DFT results

## adsorbate-free W(100), one impact of a neutral 15 eV He atom, incident along the normal, on a line that passes 0.35 Å from W 1.5 Å below the top and 1.87 Å from W 3.1 Å below the top, slab at 0 K, at the moment of the greatest force on the projectile
PBEsol on r2SCAN geometries results
remark: not checked against measurements; one trajectory, not a mean
potential energy relative to the slab at rest and the projectile at infinity: 12.69 eV

## Cl-terminated Si(100)-(2×1) (one Cl per dimer atom), one impact of a neutral 50 eV Ar atom, incident along the normal, on a line that passes 0.51 Å from Cl 1.9 Å above the top and 0.27 Å from Si at the top, slab at 0 K, at the moment of the greatest force on the projectile
r²SCAN results
remark: not checked against measurements; one trajectory, not a mean
potential energy relative to the slab at rest and the projectile at infinity: 22.86 eV

## adsorbate-free Pt(111), one impact of a neutral 14.3 eV Xe atom, incident at 45° from the normal, on a line that passes 0.92 Å from Pt at the top and 1.05 Å from Pt at the top, slab at 0 K, at the moment of the greatest force on the projectile
RPBE on r2SCAN geometries results
remark: not checked against measurements; one trajectory, not a mean
potential energy relative to the slab at rest and the projectile at infinity: 7.71 eV